Simulation summary

* BH2F adsorbed on Mo(110): rev-vdW-DF2 shortest B–Mo bond length between adsorbate and surface 2.30 Å, shortest H–Mo bond length between adsorbate and surface 1.91 Å, shortest F–Mo bond length between adsorbate and surface 2.50 Å, r_max(B–H), adsorbate-internal bonds 1.31 Å, d(B–F) in the adsorbate 1.41 Å